DFT results

* one bromine atom introduced into the amorphous TaN structure, in one cell, at the highest saddle of the easiest endless path, with nearby atoms Ta 2.44, Ta 2.52, Ta 2.57, N 2.63, N 2.63, N 2.67, N 2.73, N 2.74, Ta 2.93, Ta 3.04 Å away: r2SCAN meta-GGA (remark: a learned potential made the glass) q$_{Bader}$(Br) -0.53 e, estimated partial volume per Br atom 30.3 Å^3, maximum atomic displacement in the host (occurring for N) 2.04 Å
* Al$_3$Sc intermetallic (No. 221), Br$_\text{i}$ center, most stable site, Br takes a site of Al and pushes that atom out, Br next to 9 Al and 4 Sc, host Al displaced off the lattice sites: r2SCAN meta-GGA Br Bader charge -1.09 e, Br Bader volume 23.7 Å^3
* one bromine atom introduced into the amorphous Ti$_{42}$Si$_8$N$_{50}$ structure, one cell, deepest site, nearby atoms: Ti (2.50, 2.60, 2.71, 2.84, 3.12 Å): r2SCAN meta-GGA (remark: a most stable site has a host atom moved to another place, and a lower one may have been missed; a learned potential made the glass) q$_{Bader}$(Br) -0.74 e, estimated partial volume per Br atom 13.5 Å^3, maximum atomic displacement in the host (occurring for N) 2.22 Å
* tungsten carbide WC (No. 187), Br at a vacancy trap on the C sublattice, Br coordinated by 6 W and 8 C: r2SCAN meta-GGA Br Bader charge -0.67 e, Br Bader volume 13.5 Å^3